| Formula | Space group | Functional | Theoretical VBM–CBM gap [eV] |
|---|---|---|---|
| Be4IrIn | F-43m, cubic | HSE | 0.44 |